We ran MACE-MPA-0 (machine-learned potential) on intermetallic Fe4CoPd2Ni (space group R3m, #160) and found that its formation energy is 0.1 eV per atom.
We ran DFT-PBEsol on InBP2 (space group P-4m2, #115) and found that its bulk modulus is 101 GPa.
We ran vdW-DF-C09 on BaPtP (barium platinum phosphide) (space group P2_13, #198) and found that its density of states within about 0.4 eV of the Fermi level is 0.398 states/eV per atom.
We ran HSE06@PBE on Li2TaNbO6 (lithium tantalum niobium oxide) (space group R3, #146) (+0.8% (0001) biaxial strain) and found that its calculated smallest direct gap is 5.568 eV.
We ran PBE+D3(BJ) on AlB2N3 (space group Cm) and found that its volume is 9 Å³ per atom.
We ran SCAN on TiTaSi2 (titanium tantalum silicide) (space group Pmmm, #47) and found that its formation energy is -0.4 eV per atom.
We ran MEAM (force field) on cobalt monoaluminide (space group R-3m, #166) (+1% biaxial (0001) strain at constant perpendicular cell length) and found that its energy relative to the unstrained cell is 2.586 meV/atom and its mean in-plane stress, positive in tension is 3.061 GPa.
When GeSi5 (space group Imm2, #44) ([100]–[001] shear strain: +1.2%) is calculated with DFT (r2SCAN), the calculated band gap is 0.7 eV.